{"compound": "ScGaN2O8", "space_group": "P-4, No. 81", "method": "MACE-MPA-0 (machine-learned potential)", "ΔHf [eV/atom]": -1.04}
{"compound": "CdCl2-type NiI2", "space_group": "R-3m", "method": "PET-OMat-S (machine-learned potential)", "remark": "not the ground state; doubtful: it includes the strain energy of another functional's geometry", "ΔHf [eV/atom]": -0.25, "expt.": "formation enthalpy = -23 kcal/mol (CdCl2 type, 298 K)"}
{"compound": "Fe4P", "space_group": "Pm-3m", "method": "PW91", "remark": "doubtful: it includes the strain energy of another functional's geometry", "ΔHf [eV/atom]": 0.52}
{"compound": "hexagonal K3Sb", "method": "LDA", "remark": "doubtful: it includes the strain energy of another functional's geometry", "ΔHf [eV/atom]": -0.45, "expt.": "formation enthalpy = -0.487 eV/atom (hexagonal DO18, 298 K)"}